When a Ge_{Al} center (next to 1 N) in triclinic In₆Al₂N₅P₃ (space group P1, triclinic) (substitution level 1/4) is calculated with LDA (remark: doubtful: it includes the strain energy of another functional's geometry), the substitutional energy is 1.8 eV.
We ran r²SCAN+D3(BJ) on a P_{S} center (site 3 of 5) in trigonal Zr₂Sn₃S₅Se₅ (space group P3m1, trigonal) (substitution level 1/15) and found that its substitutional energy is 2.9 eV.
We ran vdW-DF2 on Au substituting for Ti in B11 TiAg (space group P4/nmm) (1 in 16) (remark: doubtful: it includes the strain energy of another functional's geometry) and found that its substitutional energy is 0.3 eV.
We ran AM05 on Pd substituting for Co (next to 8 Si) in VCo3Si5 (space group I-4m2) (1 in 12) (remark: doubtful: it includes the strain energy of another functional's geometry) and found that its substitutional energy is 0.5 eV.
When Se substituting for N (6-fold site) in CaTiN2 (space group Pmmn) (1 in 16) is calculated with r²SCAN+D3(BJ), the substitutional energy is 0.6 eV.
We ran PBEsol on a Mn_{Fe} center in monoclinic MgFe₂O₄ (space group P2/m, monoclinic) (substitution level 1/8) and found that its substitutional energy is -0.4 eV.
We ran LDA on a Sb_{Pb} center (next to 5 S and 1 Se) in tetragonal Pb₃S₂Se (space group P4/mmm, tetragonal) (substitution level 1/12) (remark: doubtful: it includes the strain energy of another functional's geometry) and found that its substitutional energy is 1.1 eV.
We ran HSE06 on Sn substituting for Al in Pt2Al (space group Pnma) (1 in 8) and found that its substitutional energy is 1.7 eV.
We ran r²SCAN on an Al_{In} center in trigonal In₂Ga₄As₃Sb₃ (space group P31m, trigonal) (substitution level 1/6) and found that its substitutional energy is -0.2 eV.
When a P_{Se} center (site 1 of 4) in hexagonal In₃GaSe₄ (space group P6̄m2, hexagonal) (substitution level 1/24) is calculated with r²SCAN+D4, the substitutional energy is 1.5 eV.
When an I_{Se} center (next to 4 Hg) in trigonal Hg₂ZnSe₃ (space group P3m1, trigonal) (substitution level 1/12) is calculated with WC (remark: doubtful: it includes the strain energy of another functional's geometry), the substitutional energy is 0.3 eV.
When Ga substituting for Sn (site 2 of 2) in SnSi3 (space group P-4m2) (1 in 6) is calculated with BEEF-vdW, the substitutional energy is -0.2 eV.
When Bi substituting for As (9-fold site) in CaRh6As4 (space group P-6m2) (1 in 12) is calculated with MACE-MPA-0 (machine-learned potential), the substitutional energy is 1.7 eV.
We ran HSE06 on a Se_{S} center in cubic Zr₂AgS₄ (space group Fd3̄m, cubic) (substitution level 1/32) and found that its substitutional energy is 0.4 eV.
When a Ni_{Ir} center in monoclinic IrP₂ (space group P2₁/c, monoclinic) (substitution level 1/12) is calculated with PBEsol, the substitutional energy is 1.7 eV.
We ran rVV10 on a Zn_{Ga} center (site 1 of 6) in monoclinic Ga₂TeS (space group Cm, monoclinic) (substitution level 1/18) and found that its substitutional energy is 0.4 eV.
When a Cl_{F} center (site 2 of 2) in tetragonal Sr₂ZnTe₂F₂ (space group P4̄m2, tetragonal) (substitution level 1/8) is calculated with HSE06 (remark: doubtful: it includes the strain energy of another functional's geometry), the substitutional energy is 3.0 eV.
When In substituting for Zn in CdZnS2 (space group I-4m2) (1 in 8) is calculated with AM05 (remark: doubtful: it includes the strain energy of another functional's geometry), the substitutional energy is 1.1 eV.
When Zn substituting for Li in LiPbBr3 (space group P21/m) (1 in 6) is calculated with r²SCAN+SOC (remark: doubtful: it includes the strain energy of another functional's geometry), the substitutional energy is 2.9 eV.
We ran MACE-MPA-0 (machine-learned potential) on a Cs_{Ba} center in double perovskite Ba₂EuSbO₆ (substitution level 1/8) and found that its substitutional energy is 4.0 eV.
We ran SOGGA on a Sn_{Ga} center in tetragonal CaZn₃Ga (space group I4mm, tetragonal) (substitution level 1/5) (remark: doubtful: it includes the strain energy of another functional's geometry) and found that its substitutional energy is 0.0 eV.
When a Si_{In} center (site 2 of 2) in orthorhombic In₄AlSb₅ (space group F222, orthorhombic) (substitution level 1/12) is calculated with HSE06 (remark: doubtful), the substitutional energy is 1.8 eV.
We ran LDA on a Ge_{As} center (site 1 of 2) in orthorhombic Ga₂Al₂As₃Sb (space group Cmm2, orthorhombic) (substitution level 1/12) (remark: doubtful: it includes the strain energy of another functional's geometry) and found that its substitutional energy is 1.2 eV.
We ran HSE06 on Sb substituting for Cu (site 1 of 2) in kesterite Cu2ZnSnSe4 (space group I-4) (1 in 8) (remark: doubtful: it includes the strain energy of another functional's geometry) and found that its substitutional energy is 3.6 eV.
We ran MACE-MPA-0 (machine-learned potential) on O substituting for N (site 2 of 3) in Hf3Zr4N7 (space group R3) (1 in 14) and found that its substitutional energy is -1.4 eV.
When a La_{Sr} center in trigonal SrPt₂Si (space group P3₂12, trigonal) (substitution level 1/9) is calculated with r²SCAN+SOC (remark: doubtful: it includes the strain energy of another functional's geometry), the substitutional energy is -0.7 eV.
When a Nb_{Mn} center in tetragonal MnSn₂ (space group I4/mcm, tetragonal) (substitution level 1/8) is calculated with SevenNet-l3i5 (machine-learned potential), the substitutional energy is -0.4 eV.
When a Sb_{Hf} center in rhombohedral SrHfO₃ (space group R3̄c, rhombohedral) (substitution level 1/6) is calculated with HSE06, the substitutional energy is 8.3 eV.
When a Mg_{Ag} center in orthorhombic TiMo₅IrAg (space group Pmm2, orthorhombic) (substitution level 1/4) is calculated with PET-OMAD-S (machine-learned potential), the substitutional energy is -0.5 eV.
When a Cl_{P} center in orthorhombic MnFe₄B₂P (space group Fmmm, orthorhombic) (substitution level 1/4) is calculated with PBEsol, the substitutional energy is 4.1 eV.
We ran optB88-vdW on an Au_{Ni} center in cubic Cr₃Ni (space group Pm3̄n, cubic) (substitution level 1/8) (remark: doubtful: it includes the strain energy of another functional's geometry) and found that its substitutional energy is 1.1 eV.
We ran PBEsol on a P_{S} center (site 2 of 2) in orthorhombic Cd₂Zn₂S₃Se (space group Amm2, orthorhombic) (substitution level 1/12) and found that its substitutional energy is 2.3 eV.